Computed values

[PET-OMat-S (machine-learned potential)] PbGeSi4 (Cm): ΔEf = 0.2 eV/atom
[BEEF-vdW] tantalum niobium vanadium nitride TaNb2V2N5 (P3m1): mean atomic volume = 10 Å³ per atom
[r2SCAN] intermetallic InAlBi2 (P-4m2): D_calc = 6.577 g/cm3, average nearest-neighbor distance = 2.825 Å, a = 4.642 Å, lattice parameter c = 13.12 Å, mean distance d_avg of the 4 nearest atoms from the Bi site = 2.843 Å
[PBEsol] LaInS2 (R3m): harmonic mean of the directional hole effective masses = 0.372 m_0, GH = 15.17 GPa, aggregate Young's modulus Y (VRH) = 40.24 GPa, second-order elastic constant C11 = 67.32 GPa, second-order elastic constant C12 = 33.72 GPa
[LDA] Ga3Al2N2P3 (I-4m2) (remark: doubtful: it includes the strain energy of another functional's geometry): ΔEf = -0.6 eV/atom
[G0W0+BSE] tellurium trioxide (R-3c): n_BSE(589 nm) = 2.107
[HSE06] Mg6In2N (Fm-3m) (remark: doubtful: it includes the strain energy of another functional's geometry): ΔEf = -0.3 eV/atom
[PBEsol] intermetallic Fe2CoIr6 (P-31m), (0001) biaxial strain, ε∥ = +4.5%, ε⊥ = 0: net magnetic moment μ = 0.8 Bohr magnetons per atom